Formula; Space group; Theory; Result
Ga₄ZnSc₅; P4/mmm, No. 123; DFT (r2SCAN); "number of electrons in occupied 4p states per Ga atom 2.4; mean energy of the filled gallium 4p states measured from the Fermi level -2.67 eV"
C₁₆H₁₂N₂O₅Zn; P2₁, No. 4; r2SCAN+rVV10 shifted to the HSE06 gap; "real part of the refractive index for E ∥ b at 589 nm 1.67; refractive index n for 589 nm light polarised at 31° to the c axis 1.93; refractive index at 589 nm for light polarized at 28° to a 2.13"
Sc₆PTe₅; C2/m, No. 12; DFT (r2SCAN); "unscreened plasma frequency 1.80 eV; root mean square (RMS) electron velocity on the Fermi surface 2.36 ×10⁵ m/s; interconnect figure of merit ρλ 38.7 ×10⁻¹⁶ Ω m²; minimum plasma energy ħω_p 1.65 eV; largest intraband plasma frequency 1.96 eV; ρλ product along the best axis 32.6 ×10⁻¹⁶ Ω m²"
GaIn₂Cl₃; P1̄, No. 2; hybrid DFT (HSE06); "theoretical minimum vertical gap between the valence and conduction bands 1.74 eV; theoretical fundamental gap including spin–orbit effects 1.60 eV"